| Compound | Case | Functional | Remark | Result |
|---|---|---|---|---|
| wurtzite AlN containing 16.7 at.% lutetium relative to total cations | (0001) film at 0% biaxial strain, one quasi-random Al40Lu8N48 cell, single domain | r2SCAN meta-GGA | not checked against measurements | stiffness coefficient C11 334 GPa; stiffness coefficient C12 139 GPa; stiffness coefficient C13 120 GPa; stiffness coefficient C33 291 GPa; stiffness coefficient C44 104 GPa |
| HfO$_2$ (polar orthorhombic Pca2₁) doped with Al on 18.8% of the cation sublattice and charge-balanced by vacancies on 4.69% of O sites | stress-free, one quasi-random Hf26Al6O61 cell, single domain, axis 1 the long one and 3 along the polarization as counted from fluorite | r²SCAN+rVV10 | not checked against measurements; the polar phase is strongly distorted | stiffness coefficient C11 264 GPa; stiffness coefficient C22 370 GPa; stiffness coefficient C33 343 GPa; stiffness coefficient C23 127 GPa; stiffness coefficient C13 64 GPa; stiffness coefficient C12 109 GPa |